DFT results

r2SCAN+rVV10 gives the reaction Ru(tmm)(CO)3 → Ru(tmm)(CO)2* + CO* (Ru(tmm)(CO)3 = tricarbonyl(trimethylenemethane)ruthenium) at a full inhibitor layer of pinacolborane (bound by HBpin → HBpin*; 2.2 per nm²) on clean TiN(100) (slab cell with a surface area of 1.78 nm²) (remark: not checked against measurements; from a constrained structure, not a true saddle) a transition-state energy (relative to the separated reactants) of 0.86 eV, an activation barrier (from the adsorbed state) of 1.27 eV and a shift of the transition-state energy by the inhibitor (inhibited less uninhibited surface, each at its best site) of 1.63 eV.